Ni$_2$Rh$_3$ (R$\bar{3}$m) | optB86b-vdW | density of states within about 0.2 eV of the Fermi level: 1.715 states/eV per atom | spin polarisation near the Fermi level: -22.04 % | largest spin moment on one atom: 0.503 μB
CO$_2$-III | mBJ | mean electron mass: 2.34 electron masses
Cu2Cr3SbS8 (R-3m) | HSE06 | energy of formation: -0.76 eV per atom
cubic perovskite O$_3$SiSr, under biaxial strain of -1.5% in the (001) plane | LDA | theoretical band gap: 3.37 eV
AgIr2Cu21 (P2/m) | r²SCAN | energy of formation: 0.06 eV per atom
cubic double perovskite AlNbO$_6$Sr$_2$ | LDA (remark: doubtful) | hole mass (harmonic mean over directions): 1.137 m_e
KRbTeZn (F$\bar{4}$3m), at the lattice parameters of RbKHgTe | PBEsol | mean distance to the nearest neighbour: 3.600 Å | mean distance from the Zn site to its 8 nearest neighbours: 3.600 Å
BiSb$_3$SeTe$_5$, sheet, uniaxial strain ε$_{yy}$ = +1%, y in-plane and ⊥ shortest lattice vector | LDA (remark: doubtful) | electron affinity: 4.72 eV
Y2SiGe (Amm2) | r²SCAN | lattice constant a: 3.888 Å | lattice constant b: 4.287 Å | lattice constant c: 10.64 Å | density: 5.213 g/cm³ | mean distance to the nearest neighbour: 2.773 Å
AlGa$_7$S$_8$ (P3m1) | HSE06+D3 | theoretical smallest direct gap: 2.868 eV | hole mass (harmonic mean over directions): 0.688 m_e
N$_3$NbTaTi (P3m1), at 6 gigapascals | PET-OMat-S (machine-learned potential) | volume: 10.3 Å³ per atom
Co$_2$MgTa (Fm$\bar{3}$m), at the lattice parameters of MgZrCo$_2$ | r²SCAN | elastic Debye temperature: 407.2 K
ClPrS (P4/nmm), +1.2% [110]/[001] shear strain | B3LYP | theoretical band gap: 2.24 eV
B$_6$ScTi$_2$ (P6/mmm) | r2SCAN+rVV10 | density of states within about 0.4 eV of the Fermi level: 0.189 states/eV per atom
C$_3$Mo$_4$Ta$_2$ (C2/m), C2/m ordering, 50% unlike pairs | N12 (remark: doubtful: it includes the strain energy of another functional's geometry) | energy of formation: -0.36 eV per atom
C6H4S4 (P21/c), at 3 GPa | mTASK | hole mass (harmonic mean over directions): 1.567 m_e
AuBa$_2$Pt$_3$Sn$_4$ (P$\bar{4}$m2) | HSEsol+SOC | volume: 23.7 Å³ per atom
Ag$_4$GaIn (Cmcm), under biaxial strain of -1% in the (100) plane | r²SCAN | volume: 17.9 Å³ per atom
Co4CuAl3 (R-3m) | SevenNet-l3i5 (machine-learned potential) | elastic constant C44: 71.58 GPa | Poisson's ratio (Hill average): 0.315 | longitudinal speed of sound in a polycrystal: 6.687 km/s | transverse speed of sound in a polycrystal: 3.473 km/s | elastic Debye temperature: 513.8 K
Ag$_8$Mn$_3$Nb (P3m1), at 10 gigapascals | SOGGA | theoretical band gap: 0.00 eV
β-BMn, -1.5% uniaxial deformation along [010] | PET-OMat-S (machine-learned potential) | energy relative to the unstrained cell: 2.465 meV/atom | uniaxial stress, positive in tension: -5.721 GPa
NiPd$_5$Si$_3$ (I$\bar{4}$m2) | HSEsol | theoretical band gap: 0.00 eV
AgAs$_2$Cs$_5$ (R$\bar{3}$m) | PBEsol | hole mass (harmonic mean over directions): 0.693 m_e | shear modulus (Hill average): 6.25 GPa | Young's modulus (Hill average): 16.60 GPa | elastic constant C11: 28.71 GPa | elastic constant C12: 14.37 GPa
Ru3Ir4Co (Amm2) | SevenNet-l3i5 (machine-learned potential) | shear modulus (Hill average): 117.1 GPa | Young's modulus (Hill average): 313.7 GPa | Poisson's ratio (Hill average): 0.340 | longitudinal speed of sound in a polycrystal: 5.345 km/s | transverse speed of sound in a polycrystal: 2.635 km/s | elastic Debye temperature: 366.1 K